DFT results

stibnite Sb2S3 [Pnma], Be_Sb, Wyckoff position 4c, coordinated by 6 S at an average distance of 2.84 Å
functional: HSE06
remark: not checked against measurements
highest stable charge state: 1 e
minimum stable charge state: -1 e

AlSb, Pd_Al
functional: r2SCAN+rVV10 with HSE06 band edges
remark: a further charge may be stable
highest stable charge state: 0.00 e

Dy2O3 [Ia-3], Pt on Dy's site, on the 24d site with 6 O neighbours at a mean 2.28 Å
functional: HSE06
remark: a charge may not be stable; the carriers may be the host's own; a further charge may be stable
highest stable charge state: 3 e

YAG (Y3Al5O12) [Ia-3d], interstitial Ni
functional: DD-RSH-CAM
remark: a lower state may be missing; a further charge may be stable; the carriers may be the host's own; a charge may not be stable; this method missed its lab check
highest stable charge state: 4 e

ordered Mg0.5Zn0.5O [Pmc2_1], Er_Zn, ordered phase of the alloy
functional: DD-RSH-CAM
remark: a further charge may be stable; this method missed its lab check
highest stable charge state: 1 e
minimum stable charge state: 0.00 e

ordered Ga0.5Al0.5Sb [P-4m2], Sr_Al, ordered phase of the alloy
functional: r2SCAN+rVV10 with HSE06 band edges
remark: a further charge may be stable; this method missed its lab check
highest stable charge state: 0.00 e
minimum stable charge state: -1 e